Relaxed structures from a DFT study of these cases:
- In in place of one Ti atom 0.4 Å below the Si/Ti-terminated TiSi(210) surface; axes b < c < a
- In in place of one Ti atom 0.8 Å below the Si/Ti-terminated TiSi(210) surface; axes b < c < a
- In in place of one Ti atom 3.1 Å below the Si/Ti-terminated TiSi(210) surface; axes b < c < a
- In in place of one Ti atom 5.1 Å below the Si/Ti-terminated TiSi(210) surface; axes b < c < a

They can include metastable forms, forms that only their symmetry keeps from distorting, and reference structures, such as a clean host or a free molecule. Many lattices were held, and may come from another functional. Learned potentials proposed many of the starting structures, and made any amorphous part.

A slab (1 In, 40 Si and 39 Ti atoms), relaxed in rev-vdW-DF2 with the first 24 atoms held:
80
Lattice="10.9641 0 0 -4.5495 8.8918 0 0 0 24" pbc="T T F"
Si 2.249 3.132 5.5
Si 7.063 4.437 5.5
Si -0.026 7.578 5.5
Si 4.788 8.883 5.5
Ti 0.701 1.08 5.642
Ti 4.493 4.382 5.642
Ti -1.574 5.526 5.642
Ti 2.218 8.828 5.642
Ti 3.853 1.25 6.136
Ti 8.75 2.393 6.136
Ti 1.578 5.696 6.136
Ti 6.475 6.839 6.136
Si 6.18 2.338 6.278
Si 0.03 3.644 6.278
Si 3.905 6.785 6.278
Si -2.245 8.089 6.278
Si -0.157 1.901 7.926
Si 4.657 3.206 7.926
Si -2.432 6.347 7.926
Si 2.382 7.652 7.926
Ti 2.087 3.151 8.068
Ti 6.984 4.295 8.068
Ti -0.188 7.597 8.068
Ti 4.709 8.741 8.068
Ti 1.443 0.03 8.572
Ti 6.354 1.151 8.574
Ti -0.831 4.475 8.577
Ti 4.076 5.598 8.576
Si 3.775 1.108 8.699
Si 8.593 2.407 8.701
Si 1.497 5.56 8.694
Si 6.316 6.853 8.7
Si 8.412 0.679 10.37
Si 2.263 1.974 10.357
Si 6.137 5.124 10.368
Si -0.01 6.429 10.358
Ti -0.311 1.924 10.502
Ti 4.582 3.071 10.493
Ti -2.586 6.368 10.495
Ti 2.313 7.518 10.494
Ti 7.758 3.246 10.977
Ti 1.69 4.382 10.964
Ti 5.474 7.687 10.979
Ti -0.593 8.833 10.983
Si 6.196 1.202 11.143
Si -0.879 4.333 11.144
Si 3.924 5.641 11.149
Si -3.165 8.771 11.136
Si -0.134 0.762 12.772
Si 3.756 3.875 12.768
Si -2.413 5.22 12.758
Si 1.457 8.348 12.76
Ti 2.176 1.839 12.928
Ti -0.092 6.3 12.938
Ti 8.242 0.723 12.965
Ti 5.966 5.161 12.965
Ti 5.361 2.019 13.442
Ti -0.727 3.161 13.44
Ti 3.049 6.461 13.439
Ti -3.009 7.607 13.432
Si 7.648 3.165 13.545
Si 1.536 4.386 13.507
Si 5.352 7.601 13.543
Si -0.742 8.847 13.611
Ti -0.175 0.611 15.295
Si 1.277 2.81 15.328
Ti 3.626 3.952 15.273
Ti -2.436 5.093 15.27
Ti 1.351 8.364 15.276
Si 6.232 3.943 15.438
Si -0.925 7.132 15.366
Si 3.923 8.373 15.437
Ti 7.919 1.915 15.691
Ti 0.691 5.276 15.684
Ti 5.553 6.332 15.675
Si 5.341 1.885 16.1
Si -0.894 3.194 16.148
Si 2.972 6.293 16.117
Si -3.243 7.481 16.09
In 2.868 0.862 16.28

A slab (1 In, 40 Si and 39 Ti atoms), relaxed in rev-vdW-DF2 with the first 24 atoms held:
80
Lattice="10.9641 0 0 -4.5495 8.8918 0 0 0 24" pbc="T T F"
Si 2.249 3.132 5.5
Si 7.063 4.437 5.5
Si -0.026 7.578 5.5
Si 4.788 8.883 5.5
Ti 0.701 1.08 5.642
Ti 4.493 4.382 5.642
Ti -1.574 5.526 5.642
Ti 2.218 8.828 5.642
Ti 3.853 1.25 6.136
Ti 8.75 2.393 6.136
Ti 1.578 5.696 6.136
Ti 6.475 6.839 6.136
Si 6.18 2.338 6.278
Si 0.03 3.644 6.278
Si 3.905 6.785 6.278
Si -2.245 8.089 6.278
Si -0.157 1.901 7.926
Si 4.657 3.206 7.926
Si -2.432 6.347 7.926
Si 2.382 7.652 7.926
Ti 2.087 3.151 8.068
Ti 6.984 4.295 8.068
Ti -0.188 7.597 8.068
Ti 4.709 8.741 8.068
Ti 1.442 0.027 8.575
Ti 6.352 1.153 8.574
Ti -0.832 4.477 8.57
Ti 4.076 5.6 8.58
Si 3.772 1.114 8.695
Si 8.594 2.406 8.697
Si 1.496 5.557 8.694
Si 6.315 6.852 8.701
Si 8.413 0.675 10.364
Si 2.265 1.978 10.36
Si 6.133 5.12 10.365
Si -0.007 6.426 10.362
Ti -0.309 1.922 10.496
Ti 4.574 3.073 10.506
Ti -2.585 6.368 10.489
Ti 2.323 7.501 10.499
Ti 7.756 3.245 10.971
Ti 1.685 4.382 10.962
Ti 5.471 7.677 10.988
Ti -0.591 8.838 10.973
Si 6.199 1.204 11.143
Si -0.883 4.328 11.129
Si -3.162 8.769 11.137
Si 3.928 5.614 11.17
Si 1.476 8.332 12.744
Si -0.135 0.764 12.755
Si -2.396 5.226 12.752
Ti 2.207 1.816 12.924
Si 3.774 3.905 12.879
Ti 8.248 0.715 12.954
Ti 5.995 5.166 12.956
Ti -0.075 6.277 12.95
Ti -0.711 3.165 13.421
Ti -2.996 7.613 13.441
Ti 5.379 1.995 13.46
Si 7.672 3.16 13.522
Si 1.551 4.385 13.524
Ti 3.063 6.475 13.466
Si -0.725 8.809 13.543
Si 5.377 7.587 13.555
Ti -0.175 0.633 15.262
Si 1.29 2.723 15.316
Ti -2.413 5.086 15.258
Ti 1.345 8.338 15.25
Si 6.275 3.925 15.394
Si -0.938 7.183 15.437
Si 3.952 8.421 15.424
Ti 3.014 0.861 15.704
Ti 7.93 1.956 15.694
Ti 0.72 5.305 15.683
Ti 5.62 6.357 15.718
Si -0.868 3.205 16.123
Si -3.166 7.653 16.124
Si 5.413 1.738 16.181
In 3.642 3.874 16.221
Si 2.971 6.466 16.209

A slab (1 In, 40 Si and 39 Ti atoms), relaxed in rev-vdW-DF2 with the first 24 atoms held:
80
Lattice="10.9641 0 0 -4.5495 8.8918 0 0 0 24" pbc="T T F"
Si 2.249 3.132 5.5
Si 7.063 4.437 5.5
Si -0.026 7.578 5.5
Si 4.788 8.883 5.5
Ti 0.701 1.08 5.642
Ti 4.493 4.382 5.642
Ti -1.574 5.526 5.642
Ti 2.218 8.828 5.642
Ti 3.853 1.25 6.136
Ti 8.75 2.393 6.136
Ti 1.578 5.696 6.136
Ti 6.475 6.839 6.136
Si 6.18 2.338 6.278
Si 0.03 3.644 6.278
Si 3.905 6.785 6.278
Si -2.245 8.089 6.278
Si -0.157 1.901 7.926
Si 4.657 3.206 7.926
Si -2.432 6.347 7.926
Si 2.382 7.652 7.926
Ti 2.087 3.151 8.068
Ti 6.984 4.295 8.068
Ti -0.188 7.597 8.068
Ti 4.709 8.741 8.068
Ti 1.442 0.034 8.579
Ti 6.353 1.149 8.561
Ti -0.835 4.469 8.589
Ti 4.08 5.598 8.578
Si 3.769 1.113 8.689
Si 8.593 2.402 8.711
Si 1.493 5.558 8.695
Si 6.32 6.857 8.707
Si 8.418 0.692 10.394
Si 2.277 1.985 10.369
Si 6.146 5.12 10.373
Si -0.017 6.417 10.369
Ti -0.296 1.919 10.489
Ti 4.582 3.076 10.492
Ti -2.582 6.367 10.505
Ti 2.3 7.499 10.46
Ti 7.754 3.238 11.023
Ti 1.698 4.397 10.978
Ti 5.508 7.701 10.995
Ti -0.575 8.837 10.96
Si 6.187 1.212 11.123
Si 3.931 5.666 11.147
Si -3.123 8.779 11.136
Si -0.877 4.312 11.163
Si 1.434 8.294 12.716
Si -0.078 0.773 12.758
Si 3.776 3.909 12.769
Si -2.397 5.252 12.778
Ti 2.234 1.848 12.966
Ti 5.994 5.178 12.968
Ti -0.089 6.268 12.97
Ti 3.092 6.483 13.448
In 8.191 0.701 13.457
Ti 5.375 2.032 13.459
Ti -0.716 3.172 13.491
Si 1.562 4.371 13.548
Ti -2.959 7.639 13.451
Si -0.704 8.828 13.546
Si 5.465 7.566 13.578
Si 7.623 3.302 13.668
Ti -0.19 0.683 15.323
Ti 3.619 3.981 15.284
Ti -2.447 5.152 15.308
Ti 1.389 8.45 15.277
Si -0.907 7.232 15.445
Si 1.347 2.77 15.465
Si 6.188 4.027 15.544
Ti 2.993 0.882 15.686
Ti 0.705 5.312 15.69
Ti 5.619 6.467 15.757
Ti 7.876 2.045 15.895
Si 3.972 8.471 16.043
Si 5.261 1.922 16.143
Si 2.985 6.348 16.114
Si -3.147 7.697 16.12
Si -0.885 3.263 16.161

A slab (1 In, 40 Si and 39 Ti atoms), relaxed in rev-vdW-DF2 with the first 24 atoms held:
80
Lattice="10.9641 0 0 -4.5495 8.8918 0 0 0 24" pbc="T T F"
Si 2.249 3.132 5.5
Si 7.063 4.437 5.5
Si -0.026 7.578 5.5
Si 4.788 8.883 5.5
Ti 0.701 1.08 5.642
Ti 4.493 4.382 5.642
Ti -1.574 5.526 5.642
Ti 2.218 8.828 5.642
Ti 3.853 1.25 6.136
Ti 8.75 2.393 6.136
Ti 1.578 5.696 6.136
Ti 6.475 6.839 6.136
Si 6.18 2.338 6.278
Si 0.03 3.644 6.278
Si 3.905 6.785 6.278
Si -2.245 8.089 6.278
Si -0.157 1.901 7.926
Si 4.657 3.206 7.926
Si -2.432 6.347 7.926
Si 2.382 7.652 7.926
Ti 2.087 3.151 8.068
Ti 6.984 4.295 8.068
Ti -0.188 7.597 8.068
Ti 4.709 8.741 8.068
Ti 1.446 0.025 8.604
Ti 6.348 1.162 8.582
Ti -0.836 4.48 8.583
Ti 4.05 5.576 8.551
Si 6.328 6.813 8.644
Si 3.772 1.116 8.702
Si 8.595 2.436 8.684
Si 1.48 5.559 8.701
Si 8.308 0.795 10.337
Si 2.265 1.993 10.372
Si 6.128 5.067 10.351
Si -0.029 6.43 10.374
Ti -0.318 1.93 10.529
Ti 4.567 3.072 10.502
Ti -2.618 6.394 10.499
Ti 2.286 7.518 10.497
Ti 7.74 3.258 10.984
Ti 1.639 4.371 10.995
In 5.383 7.764 10.975
Ti -0.554 8.849 10.983
Si 3.857 5.572 11.138
Si 6.169 1.226 11.175
Si -0.912 4.341 11.157
Si -3.09 8.835 11.212
Si 3.756 3.889 12.792
Si -2.421 5.263 12.779
Si 1.509 8.336 12.786
Si -0.104 0.876 12.86
Ti 8.262 0.754 12.994
Ti 2.224 1.849 13.004
Ti 5.949 5.209 12.965
Ti -0.074 6.288 12.975
Ti 5.352 2.024 13.465
Ti -0.736 3.223 13.481
Ti 3.098 6.466 13.475
Ti -2.972 7.631 13.508
Si 7.636 3.194 13.559
Si 1.555 4.373 13.573
Si -0.7 8.815 13.564
Si 5.376 7.674 13.696
Ti 3.624 3.958 15.296
Ti -2.458 5.124 15.291
Ti 1.351 8.397 15.295
Ti -0.184 0.688 15.351
Si 1.343 2.779 15.502
Si 6.204 3.958 15.452
Si -0.934 7.209 15.476
Si 3.924 8.414 15.539
Ti 2.972 0.86 15.7
Ti 7.902 1.957 15.706
Ti 0.7 5.313 15.723
Ti 5.623 6.376 15.782
Si 5.273 1.874 16.131
Si -0.903 3.239 16.151
Si 2.993 6.313 16.156
Si -3.177 7.673 16.165
